DFT results

At the rev-vdW-DF2 level, MgCdHf2Pt3 [Pm] (remark: doubtful: it includes the strain energy of another functional's geometry) shows a formation energy of -0.79 eV per atom. At the DFT (PBEsol) level, AuPO4 [C2/c] shows a formation energy of -1.40 eV per atom. According to DFT (PBEsol), KI2 [C2/m] has a formation energy of -1.16 eV per atom. According to SevenNet-0 (machine-learned potential), In₂TaTi [No. 123] has a formation energy of 0.04 eV per atom. At the HSE06 hybrid DFT level, RuCaBa₂O₆ [No. 87] (remark: not the ground state) shows a formation energy of -2.18 eV per atom. At the DFT-LDA level, Zn₃PtBa [No. 107] (remark: doubtful: it includes the strain energy of another functional's geometry) shows a formation energy of -0.33 eV per atom. At the SevenNet-0+D3(BJ) (machine-learned potential) level, Al₂InSe₃ [No. 12] shows a formation energy of -0.59 eV per atom. At the r2SCAN-L level, La3CoAl3Si2 [P-62m] (remark: doubtful: it includes the strain energy of another functional's geometry) shows a formation energy of -0.59 eV per atom.